F_N near the Al₂O₃/GaN(0001) interface (in the GaN, 6.2 Å away from interface 1 with Al₂O₃, gallium face (0001)) was studied in HSE06 (remark: one site in one model; shallow levels aren't counted), where its stable charge state q at EF = EV (GaN) equals 2 e and its favored charge state under n-type-limit conditions, EF = EC of GaN equals 0.00 e.

An O atom (of a hydroxyl; neighbours Zn at 1.93 Å (which has 5 O), In at 2.08 Å (6 O); H at 0.996 Å; 1.0 Å from the defect) at interstitial H (charge +1; as a hydroxyl; nearest metals In at 2.6 Å, In at 2.6 Å, Zn at 2.7 Å, In at 2.8 Å and In at 3.3 Å) in amorphous multicomponent oxide with In, Ga and Zn cations in a mole ratio of 10:1:1 (broadening of 1 eV, energy axis shifted so the ZnO peak matches experiment) was studied in r2SCAN with a full core hole (remark: such values missed their lab check; a learned potential made the glass), where its O K-edge onset energy (σ = 0.25 Mb) equals 532.89 eV, its O K-edge absorption centroid position in the 528–548 eV window equals 539.91 eV, its O K-edge NEXAFS peak position (1st of 3) equals 535.7 eV, its O K-edge XAS peak position (peak 2 of 3) equals 538.8 eV and its oxygen K-edge NEXAFS peak position (3rd peak out of 3) equals 541.4 eV.

the reaction H2* → 2 H* on Si-terminated tetragonal WSi2(112) precovered with 14.5 Si per nm² (1.24 nm² cell) was studied in harmonic transition-state theory on r2SCAN+rVV10//rev-vdW-DF2 (remark: the same calculation in rev-vdW-DF2 missed its lab check on clean surfaces' barriers; the surface itself rearranges; the layer rearranges into a lower form than its reference; the search may have missed a lower arrangement of the layer), where its log10 γ at 300 °C, γ = reaction probability per gas-surface collision equals -3.9.

The etch step *SbH + HCl(g) → Cl (on 1 Ga) + *SbH-H (HCl splitting its H-Cl bond; once the site has reacted with 1 HCl) on clean GaSb(110) (simulation box with 1.58 nm² in-plane area) was studied in transition-state theory on rev-vdW-DF2//r2SCAN+rVV10 (remark: not checked against measurements), where its log₁₀[r(1 Torr, 25 °C)/s⁻¹] for reaction from the gas phase (r per free site) equals 1.9, its log₁₀[r(1 Torr, 250 °C)/s⁻¹] for reaction from the gas phase (r per free site) equals 2.4, its log₁₀[r(1 Torr, 600 °C)/s⁻¹] for reaction from the gas phase (r per free site) equals 2.8, its log base 10 of the per-second reaction rate constant of the adsorbed species at 25 °C equals 2.6, its log base 10 of the per-second reaction rate constant of the adsorbed species at 250 °C equals 7.1 and its log base 10 of the per-second reaction rate constant of the adsorbed species at 600 °C equals 9.6.

Within rev-vdW-DF2, the band of the antisymmetric N-C stretch of CH3 bonded to N (one mode per cell) at the reacting site after the step O-H* + SiMe2(NMe2)2 → O-SiMe2(NMe2)* + HNMe2 on hydroxylated m-HfO₂(1̄11) with 2.3 terminal and 2.3 bridging OH groups per nm² (computational cell 1.3 nm² in area) (remark: such values missed their lab check in r2SCAN+rVV10; the product may have lower forms) is found to have a harm. freq. of 1008 cm-1.

CCHCC(O)CH₂CH₂CC* → CCCH₂CH₂CO* + CCHC* on Ir(100) was studied in r2SCAN+rVV10//rev-vdW-DF2 (remark: the same calculation in rev-vdW-DF2 missed its lab check), where its activation energy from the adsorbed reactant equals 1.05 eV.

An ordered monolayer of the phosphonic acid C12H27O3P (R-PO(OH)2 → RPO3H* + ½ H2, R = dodecyl) on bare CoSi2(111), ending in a Si-Co-Si trilayer (areal density 4.1 nm⁻², 2-molecule supercell) was studied in rev-vdW-DF2 (remark: not checked against measurements; a proton has passed between the heads, so the equation gives their average form; includes a rearrangement of the surface), where its reaction energy per molecule relative to the uncoated surface and gas-phase molecules (negative = favorable) equals -2.97 eV and its monolayer formation energy per unit area from the uncoated surface and the gas (negative if favourable) equals -12.2 eV/nm².

Within r2SCAN on r2SCAN+rVV10 geometries, an O atom (in C2H6OSSb; bonded to C and Sb; accepting an H bond from O) of the adsorbed product of the step O-Sb(OEt)2* + H2S → O-Sb(OEt)(SH)* + EtOH (earlier: Sb(OEt)3 binds at O-H and loses OEt as EtOH) on α-cristobalite SiO2(101) with 4.9 single silanols per nm² (coverage 0.61 per nm²) (remark: the product may have lower forms; less sure, as electrons probably drifted into a level that the hole pulls down) is found to have a final-state partial charge on O from Bader analysis, including the charge of the core hole of -0.71 e and a screening electrons gained by the adsorbate with the core hole (Bader count, which overstates charge transfer) of 0.14.

Within harmonic transition-state theory on rev-vdW-DF2, the reaction HCOOH* → HCOO* + H* on Ru(0001) precovered with 2.9 TMM per nm² (1.02 nm² cell, tmm: trimethylenemethane) (remark: this method missed its lab check on clean surfaces' barriers; the barrier may be too high, as the path starts above the reactants' lowest state) is found to have a log10(kf/s⁻¹) at 200 °C of 10.0, a log10(kf/s⁻¹) at 300 °C of 10.7, a log10(kf/s⁻¹) at 400 °C of 11.1 and a log10 of the reverse rate constant in s⁻¹ at 300 °C, per site at unit coverages of 1.9.

Hf on Ge's site next to Si on Ge's site in α-quartz GeO2 (P3121) (charge +1, spin 1/2, about C1 symmetry, nucleus: Ge with 4 O at 1.73 to 1.74 Å, 4.4 Å from the atom with the most spin) was studied in r2SCAN on HSE06 geometries (remark: HSE06, which gave the structure, may spread the hole too far), where its germanium-73 quadrupole coupling constant (QCC) equals 9.06 MHz and its ∫(ρ↑ − ρ↓) dV over the atom's Voronoi cell equals -0.002 electrons.

The N_C–Si_C pair in 4H-CSi (P6₃mc, No. 186) (4H polytype, charge -1, on the C site with 4 Si at 1.89 Å and the C site with 4 Si at 1.88 to 1.90 Å, atom: C with 4 Si at 1.85 to 1.90 Å, 3.0 Å from the defect) was studied in r2SCAN ΔSCF (remark: such values missed their lab check), where its C 1s BE shift referenced to the same crystallographic site in the pristine host equals -0.83 eV, its ΔEB(C 1s) relative to the perfect-crystal C site average equals -0.86 eV, its initial-state term of ΔEB(C 1s) (defective minus perfect crystal, same site) equals -0.66 eV and its screening contribution to the C 1s binding-energy shift with respect to the corresponding site in the pristine crystal equals -0.17 eV.

Vacancy-mediated chromium diffusion in B₂Hf (P6/mmm, No. 191) (substituting for Hf, as a complex with a vacant Hf site) was studied in r2SCAN (remark: not checked against measurements; activation energies built on it missed their lab check), where its migration energy in the (001) plane equals 5.61 eV, its upper bound on the barrier to 3D long-range migration, Em equals 8.80 eV and its peak energy of the highest impurity–vacancy exchange step, measured from the most strongly bound impurity–vacancy pair equals 3.38 eV.

Within PBEsol, Pt_3 on β-Si₃N₄(101̄0) (4.5 NH₂ nm⁻² and 4.5 NH nm⁻²) (lowest-energy structure found, unreacted with the surface) (remark: the same calculation in r2SCAN+rVV10 missed its lab check; an atom lies within the surface; may include a change of the surface itself) is found to have a per-atom dissociation energy of the supported cluster into isolated adatoms of 0.98 eV and an energy to remove one atom from the cluster as an isolated adatom of 2.51 eV.

Within r2SCAN, an In atom (bonded to 5 O; to 4 O without the defect; 3.97 Å from the defect) at an O vacancy with one H 4.4 Å away (charge +1; as H on metal; the missing O was bonded to 1 In and 2 Ga; the metals nearest to the vacant site are Ga at 2.1 Å, Ga at 2.5 Å, In at 2.7 Å, In at 3.1 Å and Ga at 3.2 Å) in amorphous In-Ga oxide (In:Ga = 2:1) (remark: such values missed their lab check, which had only other elements; a learned potential made the glass) is found to have a ¹¹⁵In nuclear quadrupole coupling constant (C_Q) of -339 MHz and an asymmetry parameter of the nuclear quadrupole interaction of 0.51.

A Ga atom (bonded to 4 O at 1.83 to 1.88 Å) in amorphous Ga-Zn oxide (Ga:Zn = 2:1) (defect-free, quenched sample 4) was studied in r2SCAN with semicore states (remark: such values missed their lab check; a learned potential made the glass), where its gallium-71 quadrupolar coupling C_Q equals 6.9 MHz.

The Ru_Al defect in w-AlN (charge +2, spin 1/2, about Cs symmetry, nucleus: Al with 4 N at 1.86 to 1.96 Å, 3.05 Å from the atom with the most spin, mean of 2 alike) was studied in HSE06 (remark: the isotropic part lacks core polarization), where its ²⁷Al isotropic hyperfine coupling constant equals 4.25 MHz and its axial part b of the aluminum-27 hyperfine interaction (A∥ = A_iso + 2b) equals 1.08 MHz.